hydroxylated monoclinic ZrO2 (-111) facet with 4.5 μ-OH groups per nm², surface Zr atom (bonded to 6 O and H, and to C of the adsorbate; 1.3 Å below the adsorbate-free surface's top heavy atom) beside intact adsorbed ZnEt2, coverage 0.75 per nm² by r²SCAN ΔSCF on r²SCAN+rVV10 geometries (remark: its lab check passed, but had no case like this; a bond of the surface opens; less sure for a transition metal in a compound) => XPS chemical shift of Zr 3d5/2 from the substrate component 0.17 eV, Zr 3d5/2 core-level shift excluding final-state screening, relative to the same line of the substrate 0.24 eV, final-state contribution to the Zr 3d5/2 core-level shift relative to the substrate peak -0.07 eV
Ta2O5 (amorphous, 4.7 surface OH per nm²), Zr atom (in C9H17N2Zr; bonded to 2 N and 5 C, and to O of the surface) of the adsorbed product of the step O-H* + ZrCp(NMe2)3 → O-Zr(C5H5)(NMe2)2* + HNMe2, coverage 0.79 per nm² by r²SCAN ΔSCF on r²SCAN+rVV10 geometries (remark: not checked against measurements; one small patch, and a learned potential made the glass; the surface is metastable, as it has a lower form; the product may have lower forms; less sure for a transition metal in a compound) => Zr 3d5/2 chemical shift relative to Zr bonded to 3 N and 5 C in gaseous cyclopentadienyltris(dimethylamido)zirconium 0.17 eV, initial-state part of the Zr 3d5/2 shift (relative to Zr bonded to 3 N and 5 C in gaseous ZrCp(NMe2)3) 0.90 eV, final-state (screening) part of the Zr 3d5/2 shift (relative to Zr bonded to 3 N and 5 C in gaseous ZrCp(NMe2)3) -0.73 eV
α-cristobalite SiO2(101) with 4.9 single silanols per nm², Zr atom (in C12H29O4Zr; bonded to 4 O, and to 2 O of the surface) of reacted Zr(OiPr)4 (turned into C12H29O4Zr (with H from the slab, on O)), coverage 0.61 per nm² by r²SCAN ΔSCF on r²SCAN+rVV10 geometries (remark: not checked against measurements; other products may be lower; less sure for a transition metal in a compound) => core-level Zr 3d5/2 binding-energy shift (relative to Zr bonded to 4 O in gaseous Zr(OiPr)4) 0.07 eV, initial-state part of the Zr 3d5/2 shift (relative to Zr bonded to 4 O in gaseous Zr(OiPr)4) 0.71 eV, final-state (screening) part of the Zr 3d5/2 shift (relative to Zr bonded to 4 O in gaseous Zr(OiPr)4) -0.64 eV
bare Si0.5Ge0.5(100), with buckled dimers (p(2×2)), Zr atom (bonded to 4 Cl, and to 2 Ge of the surface) of intact adsorbed ZrCl4, coverage 0.82 per nm² by r²SCAN ΔSCF on r²SCAN+rVV10 geometries (remark: not checked against measurements; one random arrangement of the alloy; less sure, as electrons probably drifted into a level that the hole pulls down; less sure for a transition metal in a compound) => Zr 3d5/2 binding energy shift relative to Zr bonded to 4 Cl in gas-phase ZrCl4 -2.73 eV, screening contribution to the Zr 3d5/2 binding energy shift with respect to Zr bound to 4 Cl atoms in gaseous ZrCl4 -2.88 eV